[r²SCAN] monoclinic Cs2Au3H6 (#12): imaginary part of the interband dielectric function at 0.5 eV = 0.00, imaginary part of the interband dielectric function at 0.75 eV = 0.00, imaginary part of the interband dielectric function at 1 eV = 0.00, imaginary part of the interband dielectric function at 1.25 eV = 0.00, imaginary part of the interband dielectric function at 1.5 eV = 0.18, imaginary part of the interband dielectric function at 2 eV = 0.88
[r²SCAN] rhombohedral Zr5CN4 (#166): imaginary part of the interband dielectric function at 0.5 eV = 50, imaginary part of the interband dielectric function at 0.75 eV = 11, imaginary part of the interband dielectric function at 1 eV = 4.3, imaginary part of the interband dielectric function at 1.25 eV = 2.2, imaginary part of the interband dielectric function at 1.5 eV = 1.3, imaginary part of the interband dielectric function at 2 eV = 0.89
[r²SCAN] hexagonal Ta6CoAs2 (#189): imaginary part of the interband dielectric function at 0.5 eV = 91, imaginary part of the interband dielectric function at 0.75 eV = 59, imaginary part of the interband dielectric function at 1 eV = 51, imaginary part of the interband dielectric function at 1.25 eV = 29, imaginary part of the interband dielectric function at 1.5 eV = 28, imaginary part of the interband dielectric function at 2 eV = 23
[r²SCAN] FeNiPd (I4mm): imaginary part of the interband dielectric function at 0.5 eV = 37, imaginary part of the interband dielectric function at 0.75 eV = 36, imaginary part of the interband dielectric function at 1 eV = 41, imaginary part of the interband dielectric function at 1.25 eV = 40, imaginary part of the interband dielectric function at 1.5 eV = 30, imaginary part of the interband dielectric function at 2 eV = 23